Simulation summary

[HSE06+D3(BJ)] zirconium tantalum tin sulfide ZrTaSnS₆ [P3m1, #156]: bulk modulus = 49 GPa
[HSE] Rb2Cu2HfS4 [C222], +1.5% uniaxial strain along [001]: lowest optical phonon at the zone centre (negative if imaginary) = 41.87 cm⁻¹
[PET-OMat-S (machine-learned potential)] cadmium magnesium sulfide CdMgS₂ [Pmn2₁, #31]: formation energy = -1.03 eV/atom
[PET-OMat-S+D3(BJ) (machine-learned potential)] Ga₇NP₃As₃ [R3m, #160]: lowest optical phonon at the zone centre (negative if imaginary) = 36.33 cm⁻¹